{"formula": "CoCu₃(110) slab", "sg": "No. 123", "case": "5.2 Å thick", "xc": "GGA-PBEsol", "remark": "doubtful", "electronic density of states near the Fermi level (within about 0.2 eV) [states/eV per atom]": 0.735}
{"formula": "Y₂AlSnGe₂", "case": "slab cut parallel to the (100) plane, thickness ≈ 10 Å, indices referred to the ordered cell, Lu substituted for the outermost Y", "xc": "r2SCAN meta-GGA", "remark": "doubtful", "electronic density of states near the Fermi level (within about 0.2 eV) [states/eV per atom]": 0.514}